When YAgGa (C2/m, no. 12) is calculated with DFT (r2SCAN), the absorption of a small sphere in water (400 to 700 nm) is 22 μm²/μm³ and the absorption of a small sphere in water (700 to 1350 nm) is 6.0 μm²/μm³.